Calculations on the Be-O pair (Be(C)–O(C)) in diamond (C) (lowest-energy configuration for each charge state) with HSE yield a P_min (q = -1, EF at VBM), lowest principal value of the elastic dipole tensor Pij (P > 0 for expansion) of 6.3 eV, an elastic dipole tensor, middle principal component, q = -1, EF at VBM, positive if the defect expands the lattice of 9.4 eV and a maximum eigenvalue of the elastic dipole tensor Pij for q = -1 and EF = E_VBM (positive = expansive) of 32.9 eV.
With r2SCAN ΔSCF on r2SCAN+rVV10 geometries, we obtain for a surface Si atom (bonded to F and 3 Si, and to N of the adsorbate; 1.2 Å below the adsorbate-free surface's top heavy atom) beside intact adsorbed ZrCp(NMe2)3 on Si(100)-(2×1), with one F on each dimer atom (coverage 0.85 per nm²) (remark: its lab check passed, but had no case like this; at best metastable, as a reacted form is lower) a Si 2p3/2 core ionization energy (relative to the vacuum level of the surface with no adsorbate, calibrated using one experimental peak) of 106.76 eV, a Si 2p3/2 binding energy shift relative to the substrate peak of 1.22 eV, a Si 2p3/2 CLS in the initial-state approximation, relative to the substrate peak of 0.98 eV and a relaxation contribution to the Si 2p3/2 chemical shift with respect to the substrate peak of 0.24 eV.
Calculations on a Sr dopant on a Ga site in wurtzite GaN (charge +1, spin 1, about Cs symmetry, nucleus: Ga with 4 N at 1.92 to 1.96 Å, 1.96 Å from the atom with the most spin, mean of 2 alike) with PBEsol on HSE06 geometries yield a ⁶⁹Ga quadrupole coupling constant of 15.7 MHz and a spin-up minus spin-down electron count in the atom's Voronoi cell of -0.003 electrons.
With r2SCAN+rVV10 with HSE06 band edges, we obtain for Au on Al's site in Al4Sb3As [P-43m] (an ordered alloy) (remark: not converged with the cell's size; spin-orbit coupling matters here, and is left out; less sure for a partly filled d or f shell; a charge may not be stable) a (0/+1) donor level above the valence band of 0.04 eV and a (0/+1) donor level below the conduction band of 1.39 eV.
With r2SCAN+rVV10, we obtain for gadolinium-doped HfO₂, antipolar orthorhombic phase (Pbca), 6.25% of cation sites doped, 1.56% of oxygen sites vacant as compensation (lattice-matched to the polar phase's (001) plane under +1% biaxial strain, own minimum-energy orientation, cation disorder from a single Hf₃₀Gd₂O₆₃ SQS) an effective CN of Gd of 6.9, a mean bond length of gadolinium atoms of 2.321 Å, an effective CN of Hf of 6.6, a mean bond length of hafnium atoms of 2.133 Å, an effective CN of O of 3.4 and a mean bond length of oxygen atoms of 2.138 Å.
Calculations on an Ir dopant on an Al site in wurtzite AlN (N↑ − N↓ equivalent to 1 μB at q = +1 and 2 μB at q = 0) with HSE yield a mass-weighted atomic displacement between the relaxed +1 and 0 charge states of 1.41 amu^½ Å and a max. atomic displacement, +1/0 of 0.12 Å.
With DD-PBE0 on HSE06 geometries, we obtain for the Mg-Si pair (Mg(Si)–Si(C)) in 4H-CSi (4H polytype, charge -1, spin 1/2, on the quasi-cubic site of C and the quasi-cubic site of Si, about C3v symmetry, nucleus: Si with 3 Si at 2.17 Å and 1 Mg at 2.40 Å, part of the defect and with the most spin) a spin-up minus spin-down electron count in the atom's Voronoi cell of 0.428 electrons.
Calculations on a surface O atom (bonded to Si, and to Ru of the adsorbate; 0.4 Å below the adsorbate-free surface's top heavy atom) beside the adsorbed product of the step O-Ru(C5H5)* + HCOOH → O-Ru(O2CH)* + CpH (earlier: RuCp2 binds at O-H and loses Cp as CpH) on α-cristobalite SiO2(101) with 4.9 single silanols per nm² (coverage 0.61 per nm²) with r2SCAN ΔSCF on r2SCAN+rVV10 geometries (remark: its lab check passed, but had no case like this; the product may have lower forms) yield an O 1s core ionization energy (relative to the vacuum level of the surface with no adsorbate, calibrated using one experimental peak) of 536.45 eV, an O 1s binding energy shift relative to the substrate peak of -1.52 eV, an O 1s CLS in the initial-state approximation, relative to the substrate peak of -0.56 eV and a relaxation contribution to the O 1s chemical shift with respect to the substrate peak of -0.96 eV.
Calculations on an O atom (bonded to 3 In at 2.14 to 2.17 Å) in amorphous In₂O₃ (undefected host, quenched structure no. 5) with r2SCAN with semicore states (remark: such values missed their lab check; a learned potential made the glass; the sign means little, as η is near 1) yield a ¹⁷O quadrupole coupling constant (C_Q) of 4.79 MHz.
Calculations on vacant O site near the boundary between non-crystalline HfO₂ and non-crystalline SiO₂ (model 2) (1.2 Å into the amorphous SiO2 from interface 1, total charge 0, reaction: Si-Si + HF → Si-F + H-Si) with r2SCAN + transition-state theory with a kT/h prefactor (remark: one path at one site in one model; an end point may not be fully relaxed; may include a change elsewhere in the stack; the products have a lower arrangement; not checked against measurements) yield a zero-point-corrected log10 of the reverse reaction rate in s⁻¹ at 125 °C of -10.9 and a zero-point-corrected log10 of the reverse reaction rate in s⁻¹ at 400 °C of -1.0.
Calculations on brittle cleavage along a (111) sheet of Se solutes occupying Ir lattice sites in Ir [Fm3̄m] (Se coverage 3.91 atoms nm⁻² or 1 per 4 primitive 1×1 cells, no net cell charge, cleavage through a 2.22 Å interlayer gap) with r²SCAN yield a cleavage stress σ at an opening of 0.25 Å (unrelaxed) of 27.7 GPa, a cleavage stress σ at an opening of 0.45 Å (unrelaxed) of 31.9 GPa, a cleavage stress σ at an opening of 0.65 Å (unrelaxed) of 29.4 GPa, a cleavage stress σ at an opening of 0.9 Å (unrelaxed) of 23.3 GPa, a cleavage stress σ at an opening of 1.4 Å (unrelaxed) of 12.2 GPa and a cleavage stress σ at an opening of 2.2 Å (unrelaxed) of 3.75 GPa.
With LAK on r2SCAN geometries, we obtain for an O atom (bonded to 1 In and 3 Zn; 3.24 Å from the defect) at interstitial H (charge -1; as H on metal; nearest metals Zn at 1.8 Å, In at 1.9 Å, In at 2.3 Å, Zn at 2.8 Å and Zn at 3.2 Å) in amorphous indium-zinc oxide (1:2 In:Zn) (remark: such values missed their lab check; a learned potential made the glass; usually not the lowest form at this charge; includes a lasting rearrangement of the glass) a ¹⁷O quadrupole coupling constant (C_Q) of -1.25 MHz.
With r²SCAN, we obtain for interstitial H near the interface of Si₃N₄ on the polar faces of Al₀.₂₅Ga₀.₇₅N (0.1 Å into the amorphous Si3N4 from interface 2, the N face, (000-1), of Al0.25Ga0.75N against Si3N4, bonded to 1 N at charge +1, bonded to 1 Si at charge -1, Fermi level at the VBM of Al0.25Ga0.75N, against H2 molecules) (remark: one site in one model; the H stays a proton, with its electrons on the stack's own atoms; not checked against measurements) an E^f (q = 0) of 1.48 eV.
With r²SCAN, we obtain for a Ga vacancy with added H near the interface of SiO2 on the polar faces of GaN (3.3 Å into the GaN from interface 1, the Ga face, (0001), of GaN against SiO2) (remark: one site in one model; not checked against measurements) a detachment energy of hydrogen as a free atom, with the charge state staying at 0 of 4.75 eV, a detachment energy of hydrogen as a free atom, with the charge state staying at -1 of 4.81 eV, a detachment energy of hydrogen as a free atom, with the charge state staying at -2 of 4.76 eV, an energy gain on capture of a neutral H atom from vacuum (Fermi level at the centre of the GaN gap, positive if exothermic) of 4.80 eV and a binding energy relative to an isolated H atom with the Fermi level at the conduction band minimum of GaN (positive = bound) of 4.08 eV.
With HSE, we obtain for interstitial H in amorphous In-Ga-Mg oxide (In:Ga:Mg = 1:1:1) (154-atom sample no. 1) (remark: a learned potential made the glass; the activation energy is too high, to judge by measurements on In-Ga-Zn oxides; corrected for the glass's own relaxation) a migration energy for long-range transport measured from the global-minimum site, charge state +1 of 1.54 eV.
Calculations on the F-Li pair (F(O)–Li(Ga)) in beta-Ga₂O₃ (charge +2, spin 3/2, on the Ga site with 4 O at a mean 1.84 Å and the O site with 4 Ga at a mean 2.01 Å, about Cs symmetry, nucleus: Ga with 6 O at 1.93 to 2.06 Å, 4.4 Å from the atom with the most spin, mean of 2 alike) with r2SCAN on HSE06 geometries (remark: the ground state is unsure; the sign means little, as η is near 1) yield a ⁶⁹Ga quadrupole coupling constant of 10.1 MHz.
Calculations on extra O atom at an interstitial site near the amorphous HfO₂/amorphous InGaZnO₄ interface (0.0 Å deep into amorphous HfO₂ (interface 1), Q = +2 bonded to 2 O, Q = -2 bonded to 1 Ga + 1 Hf + 1 Zn) with r²SCAN (remark: one site in one model; includes a wider rearrangement of the stack; the defect moves or rebonds away from this site; the same calculation in HSE06 missed its lab check) yield an effective correlation energy U for defect charge q = 0 of 1.66 eV.
Calculations on an In atom (bonded to 5 O and 1 H; to 6 O without the defect; 2.23 Å from the defect) at an O vacancy holding one H (charge -1; as H on metal; the missing O was bonded to 4 In; nearest metals In at 2.0 Å, In at 2.2 Å, In at 2.4 Å, In at 2.6 Å and Ga at 3.4 Å) in amorphous indium-gallium oxide (2:1 In:Ga) with HSE06 on r2SCAN geometries (remark: such values missed their lab check, which had only other elements; a learned potential made the glass; it may ionize in a larger cell; metals trap two of the electrons, and in HSE06 such forms are almost never as stable as charge +1; includes a lasting rearrangement of the glass) yield a ¹¹⁵In NQCC (C_Q) of -346 MHz.
With rev-vdW-DF2, we obtain for monolayer H-MoTe2 on a polar monolayer of α-In2Se3 (2×2 on √3×√3 cells, rotated by 30°, the polar layer strained to fit, the polar layer's dipole towards H-MoTe2, which lies on its fourfold side) (remark: not checked against measurements) a change in electrostatic potential from the vacuum below to the vacuum above of 1.237 V.
Calculations on the reaction RhCl3* → RhCl2* + Cl* on Al/Rh-terminated RhAl(110) precovered with 5.9 Cl per nm² (1.01 nm² cell) with harmonic transition-state theory on RPBE//rev-vdW-DF2 (remark: the saddle has no imaginary mode on a rigid slab; any barrier to entering the layer is left out; may be too fast, as any rise to the separated fragments isn't counted) yield a log10 γ (reaction probability per gas-phase collision with the surface, no blocking by the layer, 300 °C) of 0.0.
With rev-vdW-DF2, we obtain for the reaction Mo((CH3)3CN)2(N(CH3)2)2* → Mo(CH3C(CH2)(CH3)N)((CH3)3CN)(N(CH3)2)2* + H* on Mo(110) precovered with 24.0 B per nm² (1.75 nm² cell) (remark: the barrier may be far too high, as the path may not begin at the reactant's lowest pose; the search may have missed a lower arrangement of the layer) a ν‡ (magnitude of the imaginary frequency, fixed slab) of 508 1/cm, a transition-state net Bader charge of the adsorbate of -2.31 e and a zero-point vibrational energy correction to the forward reaction barrier of -0.08 eV.
Calculations on the Al-H pair (Al(La)–Hᵢ) in hexagonal La₂O₃ [P3̄m1] (charge 0, spin 1/2, about C1 symmetry, nucleus: O with 4 La at 2.33 to 2.39 Å, 2.39 Å from the atom with the most spin) with PBEsol on HSE06 geometries (remark: this charge is never the stable one; the cell is far too small for this state) yield an isotropic ¹⁷O hyperfine constant A_iso of -0.14 MHz, a ¹⁷O dipolar hyperfine coupling T (A∥ = a_iso + 2T) of -3.07 MHz, an electric quadrupole interaction constant eQV_zz/h of O-17 of 0.77 MHz and a spin-up minus spin-down electron count in the atom's Voronoi cell of 0.065 electrons.
Calculations on the solution equilibrium [Y(SO₄)(H₂O)₇]^+ + SO₄^2- <=> [Y(SO₄)₂(H₂O)₆]^- + H₂O (water as solvent) (ligand, in any protonation state: sulfate) with ωB97M-V/SMD//B3LYP-D4 with 12 explicit outer waters (remark: this method missed its lab check; the method's mean absolute error on like measurements is 2.5 log units) yield a log K for binding at 25 °C of 4.8 and a standard Gibbs free energy of reaction at 25 °C of -27.2 kJ mol⁻¹.
With rev-vdW-DF2, we obtain for Al(CH3)2Cp adsorbed on Al-terminated D023-ZrAl3(110) (remark: some starts fell apart, so it may be short-lived) an adsorption zero-point energy difference, adsorbed minus free state of 0 eV, a net atoms-in-molecules (AIM) charge of the adsorbate of -1.17 e, a Δφ on adsorption at 1.47 nm² per adsorbate of -0.50 eV and a top harmonic vibrational frequency of the adsorbed species of 3125 1/cm.